1. Pb2Lu2O5 (#123): SOGGA (remark: without LO-TO splitting) top optical phonon 736 cm-1
2. Hf3NbC2Si2 (#156), +4.5% uniaxial deformation along [1-100], cell otherwise fixed: TM density of states within about 0.2 eV of the Fermi level 0.448 states/eV per atom
3. Ti3Nb2C4 (C2/m), -3.6% biaxial strain in the (010) plane: PET-OMat-S (machine-learned potential) volume 11 Å³/atom
4. In2F3 (#12), +1.5% biaxial strain parallel to (001): GGA-PBEsol calculated band gap 1.1 eV
5. Ba2MnB2O6 (#12), spin polarisation off: GGA-PBEsol energy relative to the ferromagnetic start 2352 meV per Mn atom
6. Co3Pd2Ge3 (#156): MACE-MPA-0 (machine-learned potential) (remark: without LO-TO splitting) top optical phonon 238 cm-1
7. Ni2PdIn2 (#156): GGA-PBEsol density of states within about 0.2 eV of the Fermi level 0.552 states/eV per atom, shear modulus (Hill average) 42.00 GPa, Young's modulus (Hill average) 113.7 GPa, elastic constant C11 183.3 GPa, elastic constant C12 115.8 GPa, elastic constant C13 79.69 GPa
8. SrTa7O9 (#123): GGA-PBEsol (remark: without LO-TO splitting) top optical phonon 663 cm-1
9. VMoNi8 (#83), uniaxially strained by -0.8% along [100]: r2SCAN+SOC density of states within about 0.2 eV of the Fermi level 1.109 states/eV per atom
10. Ru6Al5P (#71): MS-PBEl density of states within about 0.4 eV of the Fermi level 0.573 states/eV per atom
11. Hf2V6SiGe3 (#5), lattice fixed to that of Hf2Ta6SiGe3: DFT-LDA calculated band gap 0.0 eV
12. LaAu2PdGa2 (#164): PET-OMat-S (machine-learned potential) shear modulus (Hill average) 21.24 GPa, Young's modulus (Hill average) 59.03 GPa, elastic constant C11 137.6 GPa, elastic constant C12 87.15 GPa, elastic constant C13 69.75 GPa, elastic constant C33 96.60 GPa
13. Pt2NiAgCo8 (P2/m), +1% uniaxial strain along [010]: r²SCAN net moment 1.4 μB/atom
14. Nb4WCr3N4 (Amm2), +0.5% uniaxial strain along [100]: r²SCAN lattice constant a 3.050 Å, lattice constant b 6.049 Å, lattice constant c 14.94 Å, density 9.252 g/cm³, mean distance to the nearest neighbour 2.094 Å, shortest distance from N to its first shell of neighbours 2.027 Å
15. Li3La3Pd2PtSi3 (#44): AM05 (remark: doubtful: it includes the strain energy of another functional's geometry) energy of formation -0.6 eV/atom
16. Ti5Al (#65), +1.6% biaxial strain parallel to (001): rSCAN (remark: doubtful: the average over energy may be far from the value at the Fermi level itself, and can even change the other way) density of states within about 0.2 eV of the Fermi level 1.206 states/eV per atom
17. BaCaSnBiO6 (#216), at a pressure of 6 GPa: r²SCAN lattice constant a 8.323 Å, density 6.926 g/cm³, mean distance to the nearest neighbour 2.217 Å, shortest distance from Ba to its first shell of neighbours 2.943 Å, longest distance from Ba to its first shell of neighbours 2.943 Å, change in volume -3.847 %
18. In7GaTe3Se5 (#156): HSE06+D3 lattice constant a 4.104 Å, lattice constant c 34.95 Å, density 5.379 g/cm³, mean distance to the nearest neighbour 2.693 Å, shortest distance from Ga to its first shell of neighbours 2.574 Å, longest distance from Ga to its first shell of neighbours 2.631 Å
19. Sr2FeIr4Ge3 (#115), uniaxially strained by +1.5% along [110]: PET-OMat-S (machine-learned potential) volume 19 Å³/atom
20. La3Fe2O7 (#139): r²SCAN volume 13 Å³/atom
21. BaCuO2 (Cmmm), -0.8% uniaxial strain along [010]: PET-MAD-S 1.6 (machine-learned potential) volume 15 Å³/atom
22. SrMnAl6 (#123): r²SCAN volume 20 Å³/atom
23. C6H5I2N (P212121), +1% biaxial strain in the (010) plane: CHGNet 0.3.0+D3(BJ) (machine-learned potential) (remark: doubtful: it relaxed to a cell whose proportions differ from the given one's by over 8%) energy relative to the unstrained cell 0.076 meV/atom, mean in-plane stress, positive in tension 0.077 GPa
24. ZrNbMo2S8 (#187): HSE06+D3(BJ) density of states within about 0.4 eV of the Fermi level 0.232 states/eV per atom
25. TlMgSbBr6 (P-31c): SCAN+rVV10 volume 34 Å³/atom
26. Ta5C3As2 (#166): r²SCAN density 13.43 g/cm³, mean distance to the nearest neighbour 2.304 Å, lattice constant a 3.264 Å, lattice constant c 43.83 Å, mean distance from the As site to its 6 nearest neighbours 2.653 Å
27. Sc5Pt4Li (#123), -0.8% biaxial strain parallel to (001): r²SCAN calculated band gap 0.0 eV
28. B7As3Sb4 (#146), -1.2% biaxial strain parallel to (0001): GLLB-SC hole mass (harmonic mean over directions) 0.236 m_e
29. AgGa6Sn (P4/mmm): PET-MAD-S 1.6 (machine-learned potential) shear modulus (Hill average) 3.26 GPa, Young's modulus (Hill average) 9.59 GPa, elastic constant C11 66.10 GPa, elastic constant C12 55.04 GPa, elastic constant C13 51.80 GPa, elastic constant C33 58.38 GPa
30. InAl2N2P (#156): GGA-PBEsol density of states within about 0.2 eV of the Fermi level 0.083 states/eV per atom
31. WC (P4/nmm), +2.25% biaxial strain in the (100) plane, other dimensions held: PET-OMAD-S (machine-learned potential) energy relative to the unstrained cell 25.77 meV/atom, mean in-plane stress, positive in tension 16.81 GPa
32. Co2P2O7 (cobalt(II) pyrophosphate) (#12), FM configuration: r²SCAN calculated band gap 1.3 eV